DFT results

formula, space group, method, result
CsSrF3, Im-3, DFT-HSE06, theoretical band gap 8.45 eV
GdGaF6, R-3, DFT-r2SCAN, volume 15.1 Å³/atom
CaAuSi, P-6m2, DFT-r2SCAN, shear modulus 26 GPa; Young's modulus 68 GPa
W2Si, I4/mcm, DFT-r2SCAN, shear modulus 145 GPa; Young's modulus 375 GPa